First-principles data

[r²SCAN] non-crystalline In–Ga–Zn oxide with [In]:[Ga]:[Zn] = 2:1:1, O atom (bonded to 4 In; 3.76 Å from the defect) at interstitial H (charge +1; as a hydroxyl; nearest metals Zn at 2.5 Å, In at 2.7 Å, In at 2.8 Å, In at 3.2 Å and In at 3.2 Å) (remark: not checked against measurements; a learned potential made the glass; without the cell's charged background, about 0.2 eV higher per unit of positive charge; with the core hole its sign may differ): initial-state O 1s core-level shift (CLS) from the mean O binding energy in the defect-free film = 0.21 eV, initial-state chemical shift of the O 1s XPS binding energy from the same atom's defect-free value = 0.20 eV
[ωB97M-V/SMD//B3LYP-D4 with no outer waters] the aqueous equilibrium [Al(H2O)6]³⁺ + C2H4NO2⁻ ⇌ [Al(C2H4NO2)(H2O)4]²⁺ + 2 H2O, ligand, in any protonation state: acetohydroxamate (remark: this method missed its lab check; the method's mean absolute error on like measurements is 8.1 log units): decadic logarithm of the complexation constant at 25 °C = 26.2, standard Gibbs energy of reaction (ΔrG°) at 25 °C = -149.8 kJ mol⁻¹